Calculated properties

Formula; Functional; Density [g/cm³]; Number density [atoms/nm³]; Mean coordination of the cations
amorphous La2O3-doped SiO2 (5.3 mol% La2O3); a learned potential; 2.578; 65.068; 4.227